Computed values

PBEsol run on Al8 Co1 Ir1 Rh2 Ru4 (space group Cmmm) finished: V/N = 13.0 Å3/atom
PBE+U run on Co1 O6 Pt1 Sm2 (space group P2₁/c) finished: E_form = -2.55 eV/atom
PW91 run on B1 In1 N2 (space group R3m) finished: hole effective mass (harmonic mean over directions) = 0.312 m_0
PBEsol run on ordered K₀.₅Na₀.₅Ta₀.₅Nb₀.₅O₃ (space group Pmmm), -2.4% biaxial strain in the (100) plane (remark: doubtful) finished: hole effective mass (harmonic mean over directions) = 1.483 m_0
PBEsol run on ordered W₀.₅Mo₀.₅Ge₀.₅Si₁.₅ (space group Pm), +2% biaxial strain in the (001) plane finished: computed bandgap = 0.00 eV
PBEsol run on Pt1 S8 Sn2 V1, 2D sheet, -1.6% biaxial strain in its plane finished: average DOS within approximately ±0.2 eV of the Fermi level = 0.256 states/eV per atom, spin polarization around the Fermi energy = 99.73 %, largest single-site spin moment (m_max) = 1.179 Bohr magnetons, strain-induced change in total energy = 5.464 meV atom⁻¹, average in-plane stress (tensile positive) = -1.523 N/m
PBE+U run on Co1 F5 Rb3 (space group P4/mbm) finished: E_form = -2.69 eV/atom
PBEsol run on Al1 O7 Si2 Y1 (space group C2) (remark: without LO-TO splitting) finished: highest-frequency Γ mode without LO–TO splitting = 971 cm^-1
MEAM (force field) run on hcp Ir (space group P63/mmc), +2% biaxial strain in the (0001) plane finished: lowest zone-center optical phonon frequency (negative if imaginary) = 146.2 cm^-1
r2SCAN run on ordered Si₀.₅Ge₀.₅ (space group P6₃/mmc) finished: average DOS within approximately ±0.2 eV of the Fermi level = 0.342 states/eV per atom, average electron speed at the Fermi level = 11.62 10⁵ m/s, modulus of rigidity (Hill average) = 33.31 GPa, isotropic Young's modulus in the Voigt–Reuss–Hill (VRH) scheme = 87.86 GPa, energy difference ΔE with respect to the Imm2 phase = 459.4 meV atom⁻¹, νH = 0.319
PBEsol run on C3 Si1 (space group Imm2) finished: computed minimum direct band gap = 1.045 eV
PBEsol run on AsGaAl2N4 (space group P-42m) finished: average DOS within approximately ±0.2 eV of the Fermi level = 0.188 states/eV per atom